MgZr4N5 (I4/m) was studied in DFT (PBEsol), where its near-Fermi-level density of states (DOS, window half-width ≈ 0.4 eV) equals 0.223 states/eV per atom.
Within r2SCAN+rVV10, a Sn dopant on a Ga site (Sn_{Ga}) (site 2 of 2) in MnGa₂S₂Se₂ (P1, no. 1) (1 of 10 replaced) is found to have a net μ_spin per cell of 24 μ_B and a maximum local spin moment of 4.378 μ_B.
Within vdW-DF-C09, Ag₂AuIn₂Sb₂ (P1̄, no. 2) (remark: doubtful: it includes the strain energy of another functional's geometry) is found to have an energy relative to the composition-weighted average of Au₃In₂Sb₂ and Ag₃In₂Sb₂ in their C2/m forms of 1.447 meV per atom.
Within r2SCAN meta-GGA, Hf₂ZrCo (Cmc2₁, no. 36) is found to have an E_f of -0.1 eV atom⁻¹.
Within r2SCAN meta-GGA, a neutral Ga vacancy (9-fold site) in Zr3RhGa5 (P31m) (27-atom cell) is found to have a near-Fermi-level density of states (DOS, window half-width ≈ 0.4 eV) of 0.369 states/eV per atom.
A Fe dopant on a Si site (Fe_{Si}) (site 1 of 3) in orthorhombic BaSi₂ (1 of 32 replaced) was studied in DFT (PBEsol), where its net μ_spin per cell equals 4 μ_B and its maximum local spin moment equals 2.590 μ_B.
A neutral N antisite on the Zn site (N_{Zn}) in Mn₆ZnGeN₂ (P4/mmm, no. 123) (40-atom supercell, referenced to the pure elements) was studied in r2SCAN meta-GGA (remark: doubtful: the cell's symmetry or starting geometry may have kept it from a lower structure), where its defect formation energy equals 4.1 eV.
Ga₆PSb₅ (P3m1, no. 156) was studied in HSE06 hybrid DFT, where its calculated gap between the highest occupied and lowest unoccupied levels equals 0.076 eV.
Within PET-OMAD-S (machine-learned potential), Ta₂PdAl₃ (P6₃/mmc, no. 194) is found to have an isotropic shear modulus μ (Hill approximation) of 98.97 GPa, a polycrystalline Young's modulus (Hill) of 247.8 GPa, a single-crystal elastic constant C11 of 294.1 GPa, a single-crystal elastic constant C12 of 85.97 GPa, a single-crystal elastic constant C13 of 104.6 GPa and a single-crystal elastic constant C33 of 321.6 GPa.
An O dopant on a Cl site (O_{Cl}) in K₃YCl₆ (R3̄, no. 148) (1 of 24 replaced) was studied in DD-PBE0, where its calculated width of the largest electronic gap close to EF equals 6.591 eV, its calculated gap between the highest occupied and lowest unoccupied levels equals 6.591 eV, its net μ_spin per cell equals 1 μ_B and its maximum local spin moment equals 0.749 μ_B.
A neutral Si antisite on the Ti site (Si_{Ti}) (next to 3 Ni, 7 Si and 2 Ti) in HfTi₃Ni₃Si₅ (Pm, no. 6) (24 atoms/cell) was studied in r2SCAN meta-GGA (remark: doubtful: a label or description may not fit the structure that was computed), where its mean outward relaxation of the nearest neighbours around the defect equals 0.029 Å.
Ag₄Cd₂SiGeS₄Se₄ (Amm2, no. 38) was studied in PBEsol+D3, where its calculated VBM–CBM gap equals 0.4 eV.
Within vdW-DF, the (110) surface of Mg4IrCu (P4/mmm) (9.1 Å film) (remark: doubtful: it includes the strain energy of another functional's geometry) is found to have a specific surface energy of 1.2 J/m².
Within HSE06 hybrid DFT, a (010)-oriented FeCo₂B surface (Pnma, no. 62) (9.8 Å thick) (remark: doubtful) is found to have a WF of 3.9 eV.
Within DFT (PBEsol), a Cu dopant on a Pd site (Cu_{Pd}) in HfCoPdIn (F4̄3m, no. 216) (1 of 8 replaced) is found to have a substitutional energy of 1.0 eV.
A Pt dopant on a Rh site (Pt_{Rh}) in HfRh₂Zn (Fm3̄m, no. 225) (1 of 16 replaced) was studied in HSE06 hybrid DFT, where its near-Fermi-level density of states (DOS, window half-width ≈ 0.4 eV) equals 0.245 states/eV per atom.